DFT results

With r²SCAN+rVV10, we obtain for InSn (space group P4/mmm) (remark: doubtful: it includes the strain energy of another functional's geometry) a ΔH_mix from the I4/mmm end members In and Sn of 5.741 meV atom⁻¹. With GGA-PBEsol, we obtain for intermetallic InSn₃ (space group #139) (remark: doubtful) a ΔH_mix from the I4/mmm end members In and Sn of 3.607 meV atom⁻¹.